Relaxed structures from a DFT study of Cl on N's site beside a vacancy of N in free-standing monolayer h-BN

They can include metastable forms and reference structures, such as a clean host or a free molecule. Learned potentials proposed many of the starting structures, and made any amorphous part.

A slab (B81ClN79, charge +1), relaxed in rev-vdW-DF2:
161
Lattice="22.5838 0 0 -11.2919 19.5581 0 0 0 16" pbc="T T F"
B 16.295 2.193 6.744
N 13.785 3.633 6.748
N 16.291 3.642 6.734
B 12.558 0.003 6.809
B 15.073 0.013 6.822
N 2.497 1.397 6.839
N 5.01 1.429 6.81
N 7.523 1.441 6.798
N 10.035 1.447 6.788
N 12.545 1.454 6.775
N 15.056 1.463 6.761
N 17.563 1.479 6.78
B 3.748 2.133 6.821
B 6.266 2.158 6.804
B 8.777 2.169 6.791
B 11.285 2.176 6.776
B 13.792 2.183 6.756
B 18.781 2.208 6.846
N 3.707 3.577 6.83
N 6.242 3.607 6.811
N 8.762 3.619 6.793
N 11.275 3.626 6.773
N 18.791 3.656 6.8
B 4.982 4.318 6.833
B 7.504 4.338 6.811
B 10.017 4.349 6.79
B 12.525 4.356 6.769
B 15.028 4.363 6.755
B 17.522 4.379 6.788
N 7.5 5.787 6.831
N 10.014 5.798 6.809
N 12.525 5.804 6.792
N 15.034 5.809 6.796
B 8.759 6.52 6.833
B 11.268 6.528 6.815
B 13.775 6.533 6.812
N 11.272 7.977 6.846
N -4.997 18.819 6.828
N -2.494 18.825 6.823
N 0.015 18.832 6.825
N 2.529 18.843 6.837
B -6.245 19.537 6.826
B -3.748 19.548 6.814
B -1.243 19.554 6.81
B 17.596 0.032 6.891
B 0.163 0.166 6.947
B 1.151 1.894 6.879
N 1.103 3.424 6.886
B 2.435 4.244 6.872
N 2.448 5.704 6.925
N 4.98 5.763 6.862
N 17.542 5.808 6.87
B 3.725 6.468 6.907
B 6.246 6.505 6.86
B 16.28 6.536 6.852
N 3.736 7.922 6.938
N 6.25 7.954 6.888
N 8.762 7.97 6.86
N 13.782 7.979 6.852
N 16.294 7.975 6.9
B 4.998 8.673 6.923
B 7.509 8.693 6.886
B 10.018 8.702 6.866
B 12.526 8.705 6.863
B 15.036 8.703 6.888
N 5.01 10.127 6.943
N 7.517 10.146 6.913
N 15.045 10.147 6.914
N 10.024 10.154 6.895
N 12.532 10.153 6.893
B 6.267 10.872 6.937
B 8.773 10.882 6.916
B 11.279 10.882 6.906
B 13.789 10.875 6.911
B 16.305 10.862 6.938
N -6.27 12.308 6.937
N 8.783 12.338 6.942
N 11.286 12.335 6.93
N 13.796 12.324 6.926
B -7.526 13.036 6.929
B -5.01 13.025 6.94
B 10.037 13.068 6.948
B 12.543 13.055 6.934
N -7.518 14.483 6.923
N -5.003 14.472 6.917
N -2.492 14.472 6.928
N 0.018 14.476 6.941
N 12.549 14.508 6.946
B -8.771 15.211 6.93
B -6.256 15.194 6.907
B -3.746 15.196 6.905
B -1.237 15.201 6.916
B 1.274 15.209 6.931
N -6.249 16.641 6.881
N -3.743 16.646 6.871
N -8.763 16.659 6.919
N -1.235 16.651 6.878
N 1.277 16.66 6.895
N 3.794 16.677 6.925
B -10.009 17.394 6.94
B -7.498 17.358 6.884
B -4.996 17.367 6.858
B -2.49 17.374 6.856
B 0.019 17.381 6.865
B 2.531 17.391 6.886
B 5.049 17.41 6.93
N -9.991 18.842 6.917
N -7.488 18.804 6.852
N 5.052 18.862 6.882
B -8.723 19.509 6.864
B 0.022 4.311 7.008
B 20.033 4.319 7.03
B 1.232 6.467 7.005
B 18.795 6.508 6.979
N -3.773 7.948 6.998
N 1.234 7.912 7.02
B -2.521 8.675 7.035
B -0.008 8.662 7.044
B 2.495 8.66 6.982
B 17.552 8.688 6.953
N -5.021 10.131 6.962
N -2.509 10.117 7.017
N 0 10.108 7.025
N 2.505 10.111 6.986
B -1.252 10.846 7.013
B 1.257 10.846 7.001
B -3.764 10.852 6.983
B 3.762 10.856 6.967
N -3.755 12.298 6.963
N -1.244 12.293 6.985
N 1.266 12.297 6.984
N 3.774 12.31 6.969
N 6.282 12.329 6.955
B -2.498 13.023 6.96
B 0.013 13.025 6.972
B 2.522 13.035 6.97
B 5.03 13.053 6.964
B 7.537 13.071 6.959
N 2.53 14.487 6.953
N 5.045 14.51 6.966
N 7.556 14.534 6.978
N 10.048 14.528 6.971
B 3.786 15.224 6.95
B 11.301 15.248 6.965
B 6.301 15.252 6.974
B 8.811 15.277 6.987
N 6.319 16.714 6.97
N 11.311 16.711 6.974
N 8.837 16.752 7.007
B 7.577 17.46 6.993
B 10.096 17.501 7.002
N 7.599 18.929 6.995
N 10.147 19.014 7.02
B 20.151 0.13 7.071
N 20.082 1.611 7.116
N -2.523 5.746 7.067
N -0.05 5.709 7.06
B -1.287 6.493 7.081
N -1.267 7.926 7.068
B 20.868 2.689 7.655
Cl -0.986 2.627 9.266

A slab (B81ClN79, net moment 1 μB), relaxed in rev-vdW-DF2:
161
Lattice="22.5838 0 0 -11.2919 19.5581 0 0 0 16" pbc="T T F"
B 16.296 2.202 6.743
N 16.259 3.65 6.717
B 12.564 0.002 6.842
B 15.08 0.019 6.841
N 7.537 1.434 6.845
N 10.04 1.443 6.828
N 12.545 1.452 6.798
N 15.052 1.467 6.767
N 17.562 1.495 6.79
B 6.278 2.153 6.846
B 8.784 2.166 6.832
B 11.288 2.175 6.805
B 13.791 2.185 6.766
N 6.252 3.602 6.847
N 8.765 3.618 6.829
N 11.27 3.627 6.797
N 13.768 3.636 6.752
N 18.725 3.678 6.819
B 7.505 4.336 6.847
B 10.014 4.35 6.821
B 12.516 4.36 6.784
B 15.011 4.37 6.75
B 17.488 4.391 6.788
N 10.008 5.802 6.841
N 12.513 5.811 6.81
N 15.015 5.818 6.802
B 11.26 6.534 6.845
B 13.764 6.541 6.831
B 17.61 0.059 6.903
N 2.534 1.384 6.881
N 5.034 1.419 6.854
B 1.185 1.9 6.922
B 3.768 2.126 6.861
B 18.795 2.238 6.87
N 1.154 3.405 6.917
N 3.727 3.566 6.863
B 2.432 4.213 6.907
B 4.984 4.309 6.868
N 4.979 5.756 6.9
N 7.497 5.787 6.87
N 17.513 5.823 6.897
B 3.708 6.448 6.948
B 6.237 6.5 6.903
B 8.752 6.523 6.873
B 16.264 6.545 6.877
N 6.244 7.953 6.94
N 8.754 7.975 6.908
N 11.262 7.985 6.886
N 13.77 7.989 6.887
N 16.279 7.986 6.944
B 7.499 8.696 6.942
B 10.009 8.71 6.917
B 12.517 8.714 6.908
B 15.027 8.711 6.934
N -3.731 16.638 6.942
N -1.226 16.643 6.939
N 1.284 16.656 6.943
B -4.983 17.361 6.928
B -2.479 17.367 6.92
B 0.027 17.376 6.917
B 2.539 17.393 6.925
N -7.465 18.796 6.912
N -4.98 18.81 6.889
N -2.483 18.818 6.88
N 0.022 18.827 6.87
N 2.534 18.843 6.866
N 5.058 18.874 6.901
B -8.701 19.508 6.919
B -6.228 19.531 6.882
B -3.735 19.542 6.869
B -1.235 19.55 6.858
B 0.191 0.198 6.993
B -0.076 4.15 7.049
N 2.444 5.68 6.958
B 1.193 6.399 7.038
B 18.776 6.508 7.042
N 3.727 7.908 6.987
B 2.475 8.628 7.033
B 4.985 8.664 6.979
B 17.545 8.689 7.01
N -5.026 10.134 7.028
N 2.497 10.092 7.047
N 5.004 10.123 7.007
N 7.512 10.151 6.977
N 10.017 10.163 6.956
N 12.524 10.164 6.951
N 15.038 10.156 6.974
B 3.752 10.844 7.031
B 6.26 10.874 7.004
B 8.766 10.892 6.982
B 11.273 10.894 6.97
B 13.784 10.884 6.975
B 16.303 10.864 7.006
N -6.27 12.31 7.014
N -3.751 12.291 7.039
N 1.266 12.284 7.048
N 3.773 12.305 7.036
N 6.281 12.335 7.024
N 11.282 12.347 7
N 13.793 12.332 6.999
N 8.78 12.35 7.012
B -7.525 13.04 7.006
B -5.005 13.02 7.018
B -2.492 13.012 7.034
B 0.015 13.013 7.037
B 2.521 13.027 7.033
B 5.029 13.058 7.03
B 7.535 13.087 7.027
B 10.034 13.086 7.018
B 12.541 13.068 7.007
N -7.514 14.485 7.002
N -4.995 14.467 6.997
N -2.484 14.463 7
N 0.024 14.467 7.004
N 2.535 14.484 7.011
N 5.05 14.518 7.025
N 10.049 14.546 7.038
N 12.549 14.52 7.019
N 7.559 14.552 7.04
B -8.766 15.219 7.006
B -6.248 15.191 6.986
B -3.737 15.189 6.981
B -1.229 15.192 6.982
B 1.279 15.204 6.987
B 3.79 15.229 7.003
B 6.307 15.275 7.028
B 8.814 15.307 7.047
B 11.303 15.27 7.033
N -6.236 16.635 6.956
N -8.752 16.662 6.99
N 3.8 16.682 6.966
N 6.331 16.737 7.011
N 11.317 16.731 7.036
B -9.998 17.408 7.003
B -7.485 17.356 6.953
B 5.058 17.427 6.963
B 7.593 17.507 7.027
N -9.97 18.847 6.973
N 7.622 18.975 7.006
B 20.186 0.23 7.067
N 20.122 1.701 7.085
N -0.071 5.625 7.088
B -1.294 6.433 7.148
N -1.273 7.892 7.127
N 1.219 7.87 7.063
N -3.787 7.952 7.059
B -0.018 8.625 7.096
B -2.52 8.65 7.101
N -2.509 10.103 7.086
N -0.003 10.085 7.085
B -3.761 10.841 7.054
B -1.251 10.826 7.08
B 1.251 10.826 7.062
N -1.24 12.281 7.054
N 8.847 16.782 7.054
B 10.107 17.544 7.05
N 10.169 19.053 7.052
B 19.949 4.317 7.156
N -2.565 5.75 7.167
B -1.597 2.924 7.534
Cl -1.019 2.817 9.283

A slab (B81ClN79, charge -1), relaxed in rev-vdW-DF2:
161
Lattice="22.5838 0 0 -11.2919 19.5581 0 0 0 16" pbc="T T F"
B 12.566 -0.001 6.738
N 2.56 1.376 6.724
N 5.052 1.412 6.674
N 7.547 1.429 6.672
N 10.044 1.439 6.687
N 12.542 1.45 6.719
B 3.783 2.122 6.698
B 6.288 2.149 6.676
B 8.789 2.164 6.681
B 11.288 2.174 6.703
N 3.75 3.56 6.714
N 6.264 3.599 6.693
N 8.768 3.616 6.694
N 11.265 3.627 6.713
B 4.992 4.305 6.724
B 7.508 4.335 6.71
B 10.013 4.351 6.717
N 7.499 5.787 6.747
N 10.005 5.804 6.749
B -4.976 17.356 6.742
B -2.474 17.361 6.744
N -7.451 18.789 6.73
N -4.969 18.802 6.698
N -2.476 18.811 6.703
N 0.023 18.822 6.729
B -6.218 19.527 6.696
B -3.728 19.537 6.687
B -1.23 19.546 6.703
B 15.08 0.022 6.8
N 15.044 1.468 6.784
B 1.207 1.906 6.8
B 13.789 2.186 6.752
N 1.204 3.395 6.796
N 13.755 3.637 6.765
B 2.443 4.199 6.781
B 12.51 4.361 6.752
B 14.996 4.372 6.844
N 2.449 5.671 6.844
N 4.983 5.754 6.771
N 12.505 5.814 6.786
B 3.7 6.437 6.831
B 6.233 6.498 6.781
B 8.749 6.524 6.767
B 11.255 6.537 6.784
N 6.242 7.953 6.828
N 8.752 7.979 6.809
N 11.257 7.99 6.822
B 7.495 8.698 6.837
B 10.005 8.715 6.832
N -4.99 14.462 6.843
N -2.481 14.456 6.847
B -6.243 15.188 6.826
B -3.733 15.182 6.816
B -1.226 15.185 6.828
N -6.228 16.63 6.776
N -3.725 16.63 6.761
N -1.222 16.636 6.775
N -8.745 16.663 6.833
N 1.285 16.651 6.808
B -7.478 17.354 6.779
B 0.03 17.371 6.768
B 2.54 17.391 6.814
N 2.532 18.84 6.776
N -9.958 18.851 6.827
B -8.689 19.508 6.756
B 17.613 0.073 6.897
B 0.206 0.222 6.877
N 17.552 1.505 6.898
B 16.292 2.207 6.852
N 16.229 3.654 6.887
N 15 5.823 6.893
B 13.757 6.544 6.852
N 3.725 7.903 6.88
N 13.762 7.995 6.883
B 2.464 8.612 6.935
B 4.978 8.659 6.871
B 12.513 8.719 6.862
B 15.022 8.714 6.938
N 2.494 10.084 6.946
N 5.002 10.122 6.903
N 7.509 10.155 6.875
N 10.014 10.17 6.866
N 12.52 10.171 6.883
N 15.033 10.162 6.93
B 3.746 10.838 6.928
B 6.255 10.876 6.901
B 8.763 10.899 6.884
B 11.27 10.901 6.883
B 13.782 10.89 6.904
B 16.303 10.864 6.946
N -6.27 12.311 6.911
N -3.749 12.285 6.93
N -1.239 12.273 6.937
N 1.265 12.277 6.933
N 3.772 12.303 6.929
N 6.28 12.339 6.922
N 13.792 12.338 6.9
N 8.779 12.357 6.91
N 11.28 12.355 6.901
B -7.523 13.042 6.891
B -5.001 13.015 6.896
B -2.489 13.004 6.906
B 0.015 13.004 6.912
B 2.519 13.022 6.919
B 5.027 13.06 6.925
B 7.534 13.096 6.924
B 10.033 13.098 6.914
B 12.54 13.077 6.899
N -7.51 14.486 6.86
N 0.026 14.46 6.863
N 2.535 14.48 6.89
N 5.051 14.52 6.92
N 12.551 14.527 6.895
N 7.561 14.56 6.937
N 10.05 14.557 6.928
B -8.763 15.224 6.864
B 1.28 15.198 6.854
B 3.791 15.229 6.891
B 6.309 15.285 6.927
B 8.817 15.325 6.94
B 11.304 15.285 6.913
N 3.8 16.681 6.86
N 6.333 16.745 6.92
N 11.321 16.742 6.91
B -9.993 17.418 6.86
B 5.06 17.433 6.877
B 7.599 17.53 6.942
B 10.114 17.573 6.938
N 5.056 18.877 6.851
N 10.183 19.073 6.946
B 20.201 0.284 7.008
B 18.796 2.256 7.05
B -0.089 4.046 6.997
N -0.071 5.589 7.037
B 1.173 6.365 6.952
B 16.253 6.548 7.004
N 1.214 7.854 6.977
N 16.268 7.993 7.001
B -0.026 8.601 7.027
B 17.543 8.687 7.041
N -5.029 10.135 6.993
N -2.509 10.095 7.029
N -0.006 10.073 6.995
B -3.758 10.833 6.988
B -1.251 10.814 6.99
B 1.246 10.813 6.96
N 8.852 16.796 6.95
N 7.625 18.99 6.95
N 20.135 1.731 7.098
B 17.454 4.391 7.053
N 17.486 5.831 7.116
N -1.277 7.873 7.105
N -3.796 7.954 7.121
B -2.519 8.633 7.096
N 18.659 3.684 7.17
B -1.298 6.388 7.181
B 18.77 6.503 7.204
N -2.588 5.753 7.344
B 19.92 4.293 7.441
B -1.496 3.104 7.516
Cl -0.85 2.798 9.328
